DFT results

Q: What does r2SCAN give for MnNi2Pd3 (P-3m1)?
A: The mass density is 10.01 g/cm³, the energy of cohesion is 4.30 eV atom⁻¹ and the Fermi-level density of states is 0.601 per eV per atom.

Q: What does r2SCAN give for Mn₂IrAu (P4/nmm)?
A: The mass density is 13.82 g/cm³, the energy of cohesion is 4.61 eV atom⁻¹ and the Fermi-level density of states is 0.28 per eV per atom.